Simulation summary

With r²SCAN, we obtain for Pd3CaSb (Imma, orthorhombic) a magnitude of C_Q(Sb) of 162 MHz and a highest NQR transition frequency for Sb of 48.4 MHz.
Calculations on sodium hexachlorotitanate (R-3, rhombohedral) with r²SCAN+rVV10 yield a magnitude of C_Q(Ti) of 0.469 MHz, a highest NQR transition frequency for Ti of 0.101 MHz, a Cl-site V_zz of 7.90 ×10²¹ V/m², a chlorine electric field gradient (EFG) asymmetry parameter of 0.01, a magnitude of C_Q(Cl) of 15.6 MHz and a highest NQR transition frequency for Cl of 7.80 MHz.
With r²SCAN, we obtain for AlB2-type zirconium diboride a magnitude of C_Q(B) of 0.090 MHz and a highest NQR transition frequency for B of 0.045 MHz.
Calculations on CrZrSi (P4/nmm, tetragonal) with r²SCAN yield a magnitude of C_Q(Cr) of 1.69 MHz, a highest NQR transition frequency for Cr of 0.844 MHz, a Si-site V_zz of 0.19 ×10²¹ V/m² and a silicon electric field gradient (EFG) asymmetry parameter of 0.00.
Calculations on IrSrAs (I41md, tetragonal) with r²SCAN yield a magnitude of C_Q(As) of 17.7 MHz and a highest NQR transition frequency for As of 9.63 MHz.
With r²SCAN, we obtain for InAg2Ac2 (Cmmm, orthorhombic) a magnitude of C_Q(In) of 210 MHz and a highest NQR transition frequency for In of 34.0 MHz.
Calculations on La3SbI3 (I4132) with r²SCAN+rVV10 yield a magnitude of C_Q(Sb) of 15.0 MHz, a highest NQR transition frequency for Sb of 4.51 MHz, an I-site V_zz of 6.68 ×10²¹ V/m², an iodine electric field gradient (EFG) asymmetry parameter of 0.07, a magnitude of C_Q(I) of 111 MHz and a highest NQR transition frequency for I of 33.3 MHz.
Calculations on PmNaK2Br6 (P21/c, monoclinic) with r²SCAN+rVV10 yield a magnitude of C_Q(Na) of 0.420 MHz and a highest NQR transition frequency for Na of 0.224 MHz.
Calculations on UBrCl2 (Cmcm, orthorhombic) with r²SCAN+rVV10 yield a magnitude of C_Q(Cl) of 9.82 MHz and a highest NQR transition frequency for Cl of 5.07 MHz.
Calculations on CoScSi2 (Cmcm, orthorhombic) with r²SCAN yield a magnitude of C_Q(Co) of 45.7 MHz, a highest NQR transition frequency for Co of 9.14 MHz, a Si-site V_zz of 3.76 ×10²¹ V/m² and a silicon electric field gradient (EFG) asymmetry parameter of 0.16.
Calculations on EuBaI2F2 (P4mm, tetragonal) with r²SCAN+rVV10 yield a magnitude of C_Q(Eu) of 244 MHz, a highest NQR transition frequency for Eu of 73.1 MHz, a F-site V_zz of 1.95 ×10²¹ V/m² and a fluorine electric field gradient (EFG) asymmetry parameter of 0.08.
Calculations on MoYRa2O6 (Immm, orthorhombic) with r²SCAN+U yield a magnitude of C_Q(Mo) of 7.26 MHz and a highest NQR transition frequency for Mo of 2.10 MHz.
With r²SCAN, we obtain for Tb2Ni2In (P4/mbm) a magnitude of C_Q(In) of 163 MHz and a highest NQR transition frequency for In of 27.1 MHz.
With r²SCAN, we obtain for Sn2AuNiLa (P4/nmm, tetragonal) a magnitude of C_Q(Ni) of 4.89 MHz and a highest NQR transition frequency for Ni of 2.45 MHz.
With r²SCAN, we obtain for Sn3Rh9Y3Ge2 (P-62m, hexagonal) a magnitude of C_Q(Ge) of 20.9 MHz and a highest NQR transition frequency for Ge of 3.48 MHz.
With r²SCAN+U, we obtain for CoBO3 (R-3c, rhombohedral) a magnitude of C_Q(B) of 2.75 MHz, a highest NQR transition frequency for B of 1.38 MHz, an O-site V_zz of -11.8 ×10²¹ V/m², an oxygen electric field gradient (EFG) asymmetry parameter of 0.13, a magnitude of C_Q(O) of 7.33 MHz and a highest NQR transition frequency for O of 2.19 MHz.
With r²SCAN, we obtain for Mg4CaSi3 (P4/mmm, tetragonal) a magnitude of C_Q(Mg) of 0.625 MHz and a highest NQR transition frequency for Mg of 0.176 MHz.
With r²SCAN+U, we obtain for CoLaSrO4 (Cmcm, orthorhombic) a magnitude of C_Q(La) of 39.5 MHz, a highest NQR transition frequency for La of 8.41 MHz, a Co-site V_zz of -0.93 ×10²¹ V/m², a cobalt electric field gradient (EFG) asymmetry parameter of 0.18, a magnitude of C_Q(Co) of 9.43 MHz and a highest NQR transition frequency for Co of 2.01 MHz.
Calculations on ordered Ga0.5Al0.5Br2 (Pnna, orthorhombic) with r²SCAN+rVV10 yield a magnitude of C_Q(Al) of 1.93 MHz and a highest NQR transition frequency for Al of 0.571 MHz.
With r²SCAN, we obtain for Co2VPaH6 (R-3m, rhombohedral) a magnitude of C_Q(Co) of 6.61 MHz, a highest NQR transition frequency for Co of 1.42 MHz, a H-site V_zz of 0.36 ×10²¹ V/m², a hydrogen electric field gradient (EFG) asymmetry parameter of 0.63, a magnitude of C_Q(H) of 0.025 MHz and a highest NQR transition frequency for H of 0.023 MHz.
With r²SCAN+rVV10, we obtain for CaSr3Ba2Te6 (C2/m, monoclinic) a magnitude of C_Q(Ca) of 0.193 MHz and a highest NQR transition frequency for Ca of 0.041 MHz.
Calculations on Ta2La2O7F2 (C2/m, monoclinic) with r²SCAN yield a magnitude of C_Q(Ta) of 1155 MHz, a highest NQR transition frequency for Ta of 245 MHz, a F-site V_zz of -2.07 ×10²¹ V/m² and a fluorine electric field gradient (EFG) asymmetry parameter of 0.49.
Calculations on SnBiKS3 (P21/m, monoclinic) with r²SCAN+rVV10 yield a magnitude of C_Q(Bi) of 36.4 MHz, a highest NQR transition frequency for Bi of 6.03 MHz, a Sn-site V_zz of -16.9 ×10²¹ V/m² and a tin electric field gradient (EFG) asymmetry parameter of 0.23.
With r²SCAN, we obtain for TiAlGe (P4/nmm) a magnitude of C_Q(Al) of 11.2 MHz, a highest NQR transition frequency for Al of 3.37 MHz, a Ge-site V_zz of -6.26 ×10²¹ V/m², a germanium electric field gradient (EFG) asymmetry parameter of 0.00, a magnitude of C_Q(Ge) of 29.7 MHz and a highest NQR transition frequency for Ge of 4.94 MHz.